DFT results

With r²SCAN, we obtain for a chromium-on-scandium substitution (Cr_Sc) in cubic Al3Sc (scandium trialuminide) (Pm-3m) (element-rich limits at μi = μi(pure element) or where a vacancy formation energy reaches zero, other compounds neglected) (remark: not checked against measurements) an E_sol(Cr), Al-rich, μ_Cr = E_bulk(Cr) of 0.02 eV and an E_sol(Cr), Sc-rich, μ_Cr = E_bulk(Cr) of 1.99 eV.

Calculations on an extra Al atom in amorphous HfSiO4 (charge +1, Fermi level at mid-gap, mean over cells' lowest sites) with PBEsol on r2SCAN geometries (remark: not checked against measurements; a learned potential made the glass) yield an insertion energy relative to bulk Al of -0.62 eV and a solution energy relative to a free Al atom of -4.43 eV.

Calculations on Co on Al's site in Ta2AlC (P63/mmc) with r²SCAN (remark: not checked against measurements) yield a solution energy of Co relative to bulk Co and bulk Al of 1.07 eV.

Calculations on titanium at an interstitial site (Ti_i) in orthorhombic MoN (molybdenum mononitride) (Pnma) with r²SCAN (remark: not checked against measurements; the perfect host can distort, which makes this less sure) yield an E_sol(Ti) vs. bulk Ti of 5.53 eV.

Calculations on an extra Ga atom in borosilicate glass with four B to 15 Si (charge state +3, EF at midgap, averaged over the lowest-energy site of each cell) with HSE06 on r2SCAN geometries (remark: not checked against measurements; the glass is a bond-switching model) yield a solution energy relative to a free Ga atom of 4.15 eV.

Calculations on one H2 molecule in vitreous Ta2O5 (guest in the most stable position of one cell, its centre 3.15 Å from the nearest atom of the empty glass, nearest guest–host pair H–O at 2.85 Å) with PBE0-D3(BJ) on r2SCAN+rVV10 geometries (remark: not checked against measurements; a learned potential made the glass) yield a gas insertion energy E_ins (w.r.t. the free gas, negative for binding) of -0.21 eV.

With PBE0-D3(BJ) on r2SCAN+rVV10 geometries, we obtain for one HCl molecule in SiO2 (amorphous, low density) (guest in the most stable position of one cell, its centre 3.21 Å from the nearest atom of the empty glass, nearest guest–host pair H–O at 1.95 Å) (remark: not checked against measurements; the glass is a bond-switching model) a gas insertion energy E_ins (w.r.t. the free gas, negative for binding) of -0.39 eV.

Calculations on a single interstitial K atom in a-CaMgSi2O6 (charge state +1, EF at midgap, averaged over the lowest-energy site of each cell) with HSE06 on r2SCAN geometries (remark: not checked against measurements; a learned potential made the glass) yield a solution energy relative to a free K atom of -2.55 eV.

With r²SCAN, we obtain for aluminum at an interstitial site (Al_i) in hexagonal Ta5N6 (P6_3/mcm) (remark: not checked against measurements; the ideal crystal is unstable in this method) an E_sol(Al) vs. bulk Al of 0.84 eV.

With rev-vdW-DF2 on r2SCAN+rVV10 geometries, we obtain for one CH4 molecule in BPSG oxide with atomic ratios B/Si = 3/14 and P/Si = 2/14 (simulation cell Si28B6P4O75) (guest in the most stable position of one cell, its centre 3.03 Å from the nearest atom of the empty glass, nearest guest–host pair H–O at 2.47 Å) (remark: not checked against measurements; the glass is a bond-switching model) a gas insertion energy E_ins (w.r.t. the free gas, negative for binding) of -0.25 eV.

With DD-PBE0 on r2SCAN geometries, we obtain for a single interstitial Li atom in a-SiO2 (charge state +1, EF at midgap, averaged over the lowest-energy site of each cell) (remark: not checked against measurements; a learned potential made the glass) a solution energy relative to a free Li atom of -3.93 eV.

Calculations on the V_Si–B complex in orthorhombic TiSi (titanium monosilicide) (Pnma) (B with 2 Si and 7 Ti neighbors, incl. Si vacancy formation, μ_B from B2H6 with H2 as product, μ_Si from pure Si) with RPBE on rescaled r2SCAN geometries (remark: not checked against measurements) yield an E_sol (no ZPE) of 0.68 eV and an energy of solution corrected for zero-point vibrations using r2SCAN frequencies of 0.33 eV.

Calculations on an extra In atom in hydrogenated amorphous silicon carbonitride (SiCN:H) with 39% H (charge +1, Fermi level at mid-gap, mean over cells' lowest sites) with r²SCAN (remark: not checked against measurements; the glass is a bond-switching model; the glass settled further in some cells) yield an insertion energy relative to bulk In of 1.45 eV and a solution energy relative to a free In atom of -0.94 eV.

With r²SCAN, we obtain for a zinc-on-titanium substitution (Zn_Ti) in cubic TiN (titanium nitride) (Fm-3m) (remark: not checked against measurements) a solution energy of Zn relative to bulk Zn and bulk Ti of 3.95 eV.

With r2SCAN+rVV10 on r2SCAN geometries, we obtain for a single interstitial Mo atom in a-HfAl2O5 (charge state +5, EF at midgap, averaged over the lowest-energy site of each cell) (remark: not checked against measurements; a learned potential made the glass) an insertion energy relative to bulk Mo of 3.24 eV and a solution energy relative to a free Mo atom of -2.74 eV.

With RPBE on r2SCAN geometries, we obtain for an indium-on-nickel substitution (In_Ni) in orthorhombic NiSi (nickel monosilicide) (Pnma) (element-rich limits at μi = μi(pure element) or where a vacancy formation energy reaches zero, other compounds neglected) (remark: not checked against measurements) an E_sol(In), Ni-rich, μ_In = E_bulk(In) of 3.90 eV and an E_sol(In), Si-rich, μ_In = E_bulk(In) of 2.97 eV.